Calculations on BiTaO4 (space group C2/c) with HSE06 hybrid DFT yield a clamped-ion dielectric permittivity ε(∞) of 5.07, a wavenumber of the lowest optical phonon at the Γ point of 40 1/cm and an ω$_{max}$(Γ) with LO–TO splitting of 915 1/cm.
With r²SCANh, we obtain for Zr$_{2}$SrBaSeS$_{5}$ (space group Pmc2$_{1}$) a clamped-ion dielectric permittivity ε(∞) of 7.64, a wavenumber of the lowest optical phonon at the Γ point of 45 1/cm and an ω$_{max}$(Γ) with LO–TO splitting of 405 1/cm.
Calculations on HfGeC$_{6}$ (space group P6$_{3}$mc) with r2SCAN meta-GGA yield a clamped-ion dielectric permittivity ε(∞) of 6.69, a wavenumber of the lowest optical phonon at the Γ point of 50 1/cm, an ω$_{max}$(Γ) with LO–TO splitting of 1989 1/cm and an average frequency of the IR-active modes of 192 1/cm.
Calculations on UInBa$_{2}$S$_{6}$ (space group P2$_{1}$/c) with PBEsol+U, on the structure from r²SCAN yield a clamped-ion dielectric permittivity ε(∞) of 7.28.
With r2SCAN meta-GGA, we obtain for Cs2Sc(HPO3)2Cl (space group P-3m1) a clamped-ion dielectric permittivity ε(∞) of 2.65, a wavenumber of the lowest optical phonon at the Γ point of -46 1/cm and an ω$_{max}$(Γ) with LO–TO splitting of 2348 1/cm.
With r2SCAN meta-GGA, we obtain for LiCaCuGeS4 (space group Pc) a clamped-ion dielectric permittivity ε(∞) of 5.37, a wavenumber of the lowest optical phonon at the Γ point of 58 1/cm and an ω$_{max}$(Γ) with LO–TO splitting of 437 1/cm.
With HSE06, on the structure from r²SCAN, we obtain for Ti$_{2}$AgGdO$_{6}$ (space group Cmc2$_{1}$) a clamped-ion dielectric permittivity ε(∞) of 5.26.
With HSE06 hybrid DFT, we obtain for CaN5OTa3 (space group P31, No. 144) a clamped-ion dielectric permittivity ε(∞) of 7.92, a wavenumber of the lowest optical phonon at the Γ point of 61 1/cm and an ω$_{max}$(Γ) with LO–TO splitting of 927 1/cm.